Simulation summary

Calculations on an O atom (of a hydroxyl; neighbours Ga at 1.84 Å (which has 4 O), Zn at 2.00 Å (4 O); H at 0.982 Å; 0.98 Å from the defect) at interstitial H (charge +1; as a hydroxyl; nearest metals Ga at 2.3 Å, Zn at 2.6 Å, Zn at 2.8 Å, Ga at 3.3 Å and In at 3.5 Å) in amorphous InGaZnO4 of low density (5.24 g/cm³) (1 eV broadening, energy scale calibrated to ZnO's measured peak) with r2SCAN with half a core hole (remark: not checked against measurements; a learned potential made the glass) yield an O K-edge XAS cross section at the maximum of the sole peak of 1.34 Mb.